Computed values

Al2 N3 Y1 (P-3m1) / PET-MAD-S 1.6+D3(BJ) (machine-learned potential) (remark: without LO-TO splitting) / highest-frequency Γ mode without LO–TO splitting: 762 cm^-1
Mg2 O8 Sn3 (P6₃mc) / PBE / m_e*: 0.28 m₀
cubic perovskite cesium lead bromide / GW (G0W0 from PBEsol) / calculated direct band gap: 2.763 eV
Al1 V1 Zn2 (P4/mmm) / PET-MAD-S 1.6 (machine-learned potential) / bulk modulus: 120 GPa
ordered CdTe₀.₂₅S₀.₇₅ (P-43m), +2.4% uniaxial strain along [111] / r2SCAN / m_e*: 0.13 m₀
Ag1 Eu2 Si3 (Fddd) / PBE+U / maximum local spin moment: 6.740 μB
Hf2CSi (R-3m) / PET-OMAD-S (machine-learned potential) / mean atomic volume: 15.3 Å³/atom
In3GaSe3S (P3m1), +0.5% biaxial strain in the (0001) plane / PBE+D3(BJ) / out-of-plane strain ε_⊥ for the (0001) orientation: -0.353 %
ordered GaSe₀.₅S₀.₅ (P-6m2), -2.4% uniaxial strain along [11-20] / HSE06@PBE / calculated E_g: 1.93 eV
TiWGe2Si2 (Amm2) / PBE / mean atomic volume: 14.8 Å³/atom
As1 Li2 N1 Pb1 (P4/mmm), -0.5% biaxial strain in the (001) plane / optB88-vdW / frequency of the lowest Γ-point optical mode (negative values denote imaginary frequencies): -58.17 cm^-1
Cr5 I4 P4 (P3m1) / HSE06 / net magnetization: 1.08 μB per atom
rhenium (Re) (P6₃/mmc), +2% uniaxial strain along [0001] / EAM (force field) / mean atomic volume: 14.9 Å³/atom
K2HgO2 (I4/mmm), -0.5% uniaxial strain along [110] / PBE / calculated E_g: 2.19 eV
Nb1 O6 Pb2 Ti1 (P4/mmm) / PET-OMat-S (machine-learned potential) / mean atomic volume: 13.3 Å³/atom
ordered ZnS₀.₂Se₀.₈ (R3m), +1% biaxial strain in the (0001) plane / Stillinger-Weber (force field) / ΔE vs. the undeformed cell: 1.622 meV per atom / average in-plane stress (σ_xx + σ_yy)/2 (tensile > 0): 1.165 GPa